Q: What does rVV10 give for chlorine replacing sulfur in Hf₂TiSSe₅ (space group P3m1) (1 in every 4 substituted)?
A: The density of states within about 0.4 eV of the Fermi level is 0.331 states/eV per atom.

Task: estimate the MGGAC result for strontium replacing calcium in a sheet of calcium hydride iodide (12.5% Sr-doped).
Answer: ionization energy 7.25 eV

Task: estimate the AM05 result for Pb substituting for Sb in Mg2Pt5Sb (space group Pbam) (1 in 4).
Answer: density of states within about 0.4 eV of the Fermi level 0.336 states/eV per atom

Q: What does MACE-MPA-0 (machine-learned potential) give for TiAl3-type VPt₃ (100) (5.8 Å thick film)?
A: The surface energy is 2.13 J/m2.

Task: estimate the DFT (PBEsol) result for a neutral hydrogen interstitial defect in LaRhGa (space group P4/nmm) (24 atoms per supercell, pure elements as reference).
Answer: defect formation energy -0.71 eV

Task: estimate the HSE06 hybrid DFT result for BaMnWO6 (space group P312).
Answer: net moment 0.33 μB/atom

Task: estimate the r2SCAN meta-GGA result for Y₅ScN₆ (space group C2/m).
Answer: volume 14.1 Å³/atom

Task: estimate the PET-MAD-S 1.6 (machine-learned potential) result for Ga5PSb4 (space group Imm2).
Answer: elastic Debye temperature 275.8 K

Q: What does PBEsol+DMFT give for platinum replacing iron in NbFeNiGa (space group I-4m2) (1 in every 8 substituted)?
A: The largest lasting moment of a d shell in the paramagnet is 0.489 μB and the largest instantaneous moment of a d shell is 1.809 μB.

Task: estimate the DFT (PBEsol) result for a neutral vacancy on the arsenic sublattice in CaAsP₂ (space group P-1) (32 atoms per supercell, pure elements as reference).
Answer: defect formation energy 0.99 eV

Task: estimate the SCAN+rVV10 result for CaLa₂O₂ (101) (space group I4/mmm) (12.0 Å thick film).
Answer: work function 2.21 eV

Q: What does WC give for AuCu4Mg3Zn (space group Fmm2) (remark: doubtful: it includes the strain energy of another functional's geometry)?
A: The energy of mixing from AuCu4Zn4 and AuCu4Mg4 in the I4/mmm structure is -10.95 meV/atom.

Task: estimate the DFT (PBEsol) result for the (11-20) surface of Eu2O2S (space group P-3m1) (7.7 Å film).
Answer: density of states within about 0.2 eV of the Fermi level 1.756 states/eV per atom and spin polarisation near the Fermi level 100 %

Task: estimate the HSE06 hybrid DFT result for neutral copper on the aluminum site (10-fold site) in YbCu₄Al₈ (space group Immm) (26-site supercell).
Answer: density of states within about 0.4 eV of the Fermi level 0.198 states/eV per atom

Q: What does BEEF-vdW give for Ba6Pt2Au (space group P-31m)?
A: The density of states within about 0.4 eV of the Fermi level is 0.726 states/eV per atom.

Q: What does DFT (PBEsol) give for Mn₃Ga₂Al₂ (space group C2/m)?
A: The bulk modulus is 133 GPa.